Computed values

At the r2SCAN+rVV10 level, scandium-doped ZrO2 in the polar Pca2_1 phase, Sc on 6.25% of cation sites with compensating V_O on 1.56% of O sites (polar-phase (001) in-plane lattice, ε∥ = -3%, this phase in its lowest-energy epitaxial orientation, single quasirandom Zr30Sc2O63 supercell) (remark: not checked against measurements) shows an energy relative to the polar o-phase (Pca2_1) film of -61.6 meV per formula unit.
At the HSE06 on r2SCAN+rVV10 geometries level, polar o-phase (Pca21) HfO2 containing uncompensated O vacancies at a site concentration of 1.56% (Hf32O63 supercell in its lowest-energy orientation, clamped to the 0% biaxially strained (111) plane of the polar phase) (remark: not checked against measurements) shows an energy relative to the polar o-phase (Pca2_1) film of 0.2 meV per formula unit.
At the DFT (PBEsol) level, monoclinic HfO2, space group P21/c, with Ce substituted on 6.25% of the cation sublattice (polar-phase (111) in-plane lattice, ε∥ = +2%, this phase in its lowest-energy epitaxial orientation, single quasirandom Hf30Ce2O64 supercell) (remark: not checked against measurements) shows an energy relative to the polar o-phase (Pca2_1) film of -11.9 meV per formula unit.
At the DFT-LDA level, antipolar orthorhombic (Pbca) ZrO2 with Ti on 6.25% of the cation sites (clamped to the polar phase's (001) plane at +2% biaxial strain, in its own lowest orientation, one quasi-random Zr30Ti2O64 cell) (remark: not checked against measurements) shows an energy relative to the polar o-phase (Pca2_1) film of -15.6 meV per formula unit.
According to DFT (r2SCAN), Hf0.5Zr0.5O2 with the monoclinic P21/c crystal structure (polar-phase (001) in-plane lattice, ε∥ = +3%, this phase in its lowest-energy epitaxial orientation, single quasirandom Hf16Zr16O64 supercell) (remark: not checked against measurements) has an energy relative to the polar o-phase (Pca2_1) film of -119.1 meV per formula unit.
At the DFT (r2SCAN) level, Al-doped monoclinic HfO2 (P21/c) with Al on 6.25% of cation sites and charge-compensating vacancies on 1.56% of O sites (polar-phase (111) in-plane lattice, ε∥ = +1%, this phase in its lowest-energy epitaxial orientation, single quasirandom Hf30Al2O63 supercell) (remark: not checked against measurements; the monoclinic phase is strongly distorted) shows an energy relative to the polar o-phase (Pca2_1) film of 9.5 meV per formula unit.
According to DFT (PBEsol), HfO2 with the monoclinic P21/c crystal structure (lattice-matched to the polar phase's (111) plane under -3% biaxial strain, in its own preferred orientation by energy) (remark: not checked against measurements; the monoclinic phase is strongly distorted) has an energy relative to the polar o-phase (Pca2_1) film of -22.3 meV per formula unit.
At the DFT-LDA level, La-doped monoclinic Hf0.5Zr0.5O2 (P21/c) with La on 6.25% of cation sites and charge-compensating vacancies on 1.56% of O sites (polar-phase (111) in-plane lattice, ε∥ = 0%, this phase in its lowest-energy epitaxial orientation, single quasirandom Hf15Zr15La2O63 supercell) (remark: not checked against measurements; the monoclinic phase is strongly distorted) shows an energy relative to the polar o-phase (Pca2_1) film of 63.4 meV per formula unit.
According to HSE06 on r2SCAN+rVV10 geometries, magnesium-doped ZrO2 in the polar Pca2_1 phase, Mg on 3.12% of cation sites with compensating V_O on 1.56% of O sites (polar-phase (111) in-plane lattice, ε∥ = -1%, this phase in its lowest-energy epitaxial orientation, single quasirandom Zr31MgO63 supercell) (remark: not checked against measurements) has an energy relative to the polar o-phase (Pca2_1) film of 0.0 meV per formula unit.
At the DFT-LDA level, Ge-substituted Pca2₁ ZrO2, 6.25% of cation sites (polar-phase (001) in-plane lattice, ε∥ = -1%, this phase in its lowest-energy epitaxial orientation, single quasirandom Zr30Ge2O64 supercell) (remark: not checked against measurements) shows an energy relative to the polar o-phase (Pca2_1) film of 0.0 meV per formula unit.
At the DFT (PBEsol) level, calcium-doped HfO2 in the polar Pca2_1 phase, Ca on 3.12% of cation sites with compensating V_O on 1.56% of O sites (polar-phase (111) in-plane lattice, ε∥ = -1%, this phase in its lowest-energy epitaxial orientation, single quasirandom Hf31CaO63 supercell) (remark: not checked against measurements) shows an energy relative to the polar o-phase (Pca2_1) film of 0.0 meV per formula unit.
According to HSE06 on r2SCAN+rVV10 geometries, Ba-doped monoclinic HfO2 (P21/c) with Ba on 3.12% of cation sites and charge-compensating vacancies on 1.56% of O sites (polar-phase (001) in-plane lattice, ε∥ = 0%, this phase in its lowest-energy epitaxial orientation, single quasirandom Hf31BaO63 supercell) (remark: not checked against measurements) has an energy relative to the polar o-phase (Pca2_1) film of -42.2 meV per formula unit.
At the DFT (r2SCAN) level, calcium-doped Hf0.5Zr0.5O2 in the polar Pca2_1 phase, Ca on 3.12% of cation sites with compensating V_O on 1.56% of O sites (polar-phase (001) in-plane lattice, ε∥ = -1%, this phase in its lowest-energy epitaxial orientation, single quasirandom Zr16Hf15CaO63 supercell) (remark: not checked against measurements) shows an energy relative to the polar o-phase (Pca2_1) film of 0.0 meV per formula unit.
According to DFT (PBEsol), polar orthorhombic (Pca21) Hf0.5Zr0.5O2 with Gd on 6.25% of the cation sites and compensating vacancies on 1.56% of the O sites (clamped to the polar phase's (001) plane at +1% biaxial strain, in its own lowest orientation, one quasi-random Hf15Zr15Gd2O63 cell) (remark: not checked against measurements) has an energy relative to the polar o-phase (Pca2_1) film of -5.1 meV per formula unit.
According to HSE06 on r2SCAN+rVV10 geometries, monoclinic Hf0.5Zr0.5O2, space group P21/c, with Ge substituted on 6.25% of the cation sublattice (polar-phase (001) in-plane lattice, ε∥ = -1%, this phase in its lowest-energy epitaxial orientation, single quasirandom Hf15Zr15Ge2O64 supercell) (remark: not checked against measurements) has an energy relative to the polar o-phase (Pca2_1) film of -44.3 meV per formula unit.
According to DFT (r2SCAN), Y-doped antipolar orthorhombic Pbca ZrO2 with 6.25% Y on the cation sites and 1.56% charge-compensating O vacancies on the O sites (polar-phase (001) in-plane lattice, ε∥ = 0%, this phase in its lowest-energy epitaxial orientation, single quasirandom Zr30Y2O63 supercell) (remark: not checked against measurements) has an energy relative to the polar o-phase (Pca2_1) film of -3.2 meV per formula unit.
According to DFT-LDA, tetragonal ZrO2 (P42/nmc) (lattice-matched to the polar phase's (001) plane under -1% biaxial strain, in its own preferred orientation by energy) (remark: the same calculation in r2SCAN+rVV10 missed its lab check) has an energy relative to the polar o-phase (Pca2_1) film of 9.9 meV per formula unit.
According to DFT (PBEsol), aluminum-doped ZrO2 in the polar Pca2_1 phase, Al on 6.25% of cation sites with compensating V_O on 1.56% of O sites (polar-phase (001) in-plane lattice, ε∥ = -1%, this phase in its lowest-energy epitaxial orientation, single quasirandom Zr30Al2O63 supercell) (remark: not checked against measurements) has an energy relative to the polar o-phase (Pca2_1) film of 0.0 meV per formula unit.
According to DFT (PBEsol), P42/nmc tetragonal Hf0.5Zr0.5O2, Sc on 6.25% of cation sites, compensating O vacancies on 1.56% of O sites (polar-phase (111) in-plane lattice, ε∥ = 0%, this phase in its lowest-energy epitaxial orientation, single quasirandom Hf15Zr15Sc2O63 supercell) (remark: the same calculation in r2SCAN+rVV10 missed its lab check) has an energy relative to the polar o-phase (Pca2_1) film of 33.0 meV per formula unit.
According to HSE06 on r2SCAN+rVV10 geometries, polar orthorhombic (Pca21) ZrO2 with Y on 6.25% of the cation sites and Nb on 6.25% of the cation sites (clamped to the polar phase's (001) plane at -2% biaxial strain, in its own lowest orientation, one quasi-random Zr28Y2Nb2O64 cell) (remark: not checked against measurements) has an energy relative to the polar o-phase (Pca2_1) film of -19.5 meV per formula unit.
According to HSE06 on r2SCAN+rVV10 geometries, antipolar orthorhombic (Pbca) Hf0.5Zr0.5O2 with Mg on 3.12% of the cation sites and compensating vacancies on 1.56% of the O sites (clamped to the polar phase's (111) plane at -2% biaxial strain, in its own lowest orientation, one quasi-random Zr16Hf15MgO63 cell) (remark: not checked against measurements) has an energy relative to the polar o-phase (Pca2_1) film of -14.5 meV per formula unit.
At the r2SCAN+rVV10 level, Si:HfO2 in the non-polar Pbcn phase, 6.25% Si on cation sites (polar-phase (001) in-plane lattice, ε∥ = -2%, this phase in its lowest-energy epitaxial orientation, single quasirandom Hf30Si2O64 supercell) (remark: not checked against measurements) shows an energy relative to the polar o-phase (Pca2_1) film of -5.3 meV per formula unit.
According to r2SCAN+rVV10, yttrium-doped Hf0.5Zr0.5O2 in the polar Pca2_1 phase, Y on 6.25% of cation sites with compensating V_O on 1.56% of O sites (polar-phase (001) in-plane lattice, ε∥ = -2%, this phase in its lowest-energy epitaxial orientation, single quasirandom Hf15Zr15Y2O63 supercell) (remark: not checked against measurements) has an energy relative to the polar o-phase (Pca2_1) film of -24.6 meV per formula unit.
At the DFT (PBEsol) level, Al-doped monoclinic Hf0.5Zr0.5O2 (P21/c) with Al on 6.25% of cation sites and charge-compensating vacancies on 1.56% of O sites (polar-phase (001) in-plane lattice, ε∥ = -1%, this phase in its lowest-energy epitaxial orientation, single quasirandom Hf15Zr15Al2O63 supercell) (remark: not checked against measurements) shows an energy relative to the polar o-phase (Pca2_1) film of -39.1 meV per formula unit.